First-principles data

* Zr3SiO [Cmcm], lead replacing zirconium (Pb_{Zr}) (site 2 of 2), dopant: Pb, 8.33%: TM DOS within ~0.4 eV of E_F 0.509 states/eV per atom
* InPdBa [P-62m]: HSE06 DOS within ~0.2 eV of E_F 0.531 states/eV per atom